Simulation summary

Within PBE0, LaAuPb [P6$_{3}$mc, no. 186] (+0.75% [1$\bar{1}$00]/[0001] shear strain) is found to have a computed band gap of 0.00 eV. Y$_{3}$Ni$_{2}$MnAl$_{3}$ [P$\bar{6}$2m, no. 189] (magnetic ordering: 120° spiral) was studied in LDA, where its computed band gap equals 0.00 eV. NbPt3S8 [P-3m1] (+3.6% biaxial strain in the (0001) plane, other dimensions held) was studied in v2-sregTM, where its computed band gap equals 0.00 eV. MoSeTe [P3m1] was studied in TASK, where its computed band gap equals 0.00 eV. Ag$_{2}$Sn$_{2}$SiGeSe$_{8}$ [C2, no. 5] (-2% (010) biaxial strain) was studied in HSE06, where its computed band gap equals 0.00 eV. PbSnZnTe$_{3}$ [Imm2, no. 44] was studied in HSE06, where its computed band gap equals 0.00 eV. Within RS-DDH, Ta$_{2}$SnO$_{6}$ [C2/c, no. 15] (under an applied pressure of 5 GPa) is found to have a computed band gap of 3.27 eV. Within HSE06, Sr$_{3}$NbN$_{3}$ [Cmcm, no. 63] (in the unit cell of Ca$_{3}$NbN$_{3}$) is found to have a computed band gap of 1.38 eV. Co2ZrSi2 [I4/mmm] was studied in v2-sregTM, where its computed band gap equals 0.00 eV. In experiments on GeS2 (amorphous), the optical gap is 3.2 eV (298 K, approximate). 1T-germanium disulfide [P$\bar{3}$m1, no. 164] was studied in HSE06+D3(BJ), where its computed band gap equals 1.49 eV. Within HSE06, NaFeO$_{6}$I [P312, no. 149] (under an applied pressure of 5 GPa) is found to have a computed band gap of 2.85 eV. LuScCu$_{2}$O$_{2}$Se$_{2}$ [P4mm, no. 99] (under an applied pressure of 20 GPa) was studied in HSE06, where its computed band gap equals 2.66 eV. Within r2SCAN+D3(BJ), V$_{2}$Se [P4/nmm, no. 129] (+1.6% axial strain in the [001] direction) is found to have a computed band gap of 0.00 eV. Within HSE06, Ba2PbWO6 [C2/m] is found to have a computed band gap of 2.98 eV. Within HSE06, KTlO [C2/m] (+1.6% uniaxial strain along [100]) is found to have a computed band gap of 1.84 eV. Within PBEsol+SOC, Ti$_{2}$MnF$_{9}$ [P$\bar{3}$m1, no. 164] is found to have a computed band gap of 0.00 eV. Within PBEsol, V$_{6}$NiP [P3, no. 143] is found to have a computed band gap of 0.00 eV. Within LDA, Cs4Pb4I3Cl9 [Pm] is found to have a computed band gap of 2.48 eV. AlPS2Se2 [P1] was studied in PBEsol, where its computed band gap equals 1.48 eV. Within HSE06, LaRu$_{2}$FeO$_{6}$ [R3, no. 146] (remark: doubtful) is found to have a computed band gap of 0.00 eV. In the lab, MgTe (phase not stated) shows a band gap of 3.6 eV. Within HSE12s, magnesium telluride (MgTe) [R$\bar{3}$m, no. 166] is found to have a computed band gap of 2.73 eV. Experimentally, unstrained In4Se3 (Pnnm) has a band gap of 0.65 eV (approximate). tetraindium triselenide (In$_{4}$Se$_{3}$) [Pnnm, no. 58] (+1.8% [010]/[001] shear strain) was studied in r2SCAN, where its computed band gap equals 0.49 eV. AuHgS [Cmcm, no. 63] was studied in HSE06, where its computed band gap equals 0.00 eV. ordered Mg$_{0.125}$Zn$_{0.875}$O [Cm, no. 8] (+1.6% (100) biaxial strain) was studied in HSE06@PBE, where its computed band gap equals 2.77 eV.